Computed values

Y2NiIr3Ga4 in P-4m2
functional: DFT-r2SCAN
atomic volume: 17.4 Å3/atom

orthorhombic Sc$_{6}$IrAl$_{5}$ in No. 65
functional: DFT-r2SCAN
atomic volume: 18.7 Å3/atom

triclinic C$_{14}$H$_{14}$BrFO in No. 1
functional: r²SCAN+rVV10
atomic volume: 9.4 Å3/atom

monoclinic MgAmSi$_{2}$O$_{6}$ in No. 15
functional: DFT-r2SCAN
atomic volume: 11.7 Å3/atom